compound & space group & functional & result \\
\hline
KRhIO$_{6}$ & P312 & HSE06 & theoretical minimum direct band gap 1.88 eV \\
Ca$_{2}$Rh$_{3}$ZnAs$_{4}$ & P$\bar{4}$m2 & r2SCAN & ħω_p (intraband, unscreened) 4.13 eV; minimum unscreened plasma energy over polarizations 2.58 eV; lowest-energy plasmon 17.19 eV; plasmonic quality factor −ε$_{1}$/ε$_{2}$ at 633 nm 0.48; solar absorptivity of the opaque material 43 %; visible light transmittance of a 10 nm film 44 % \\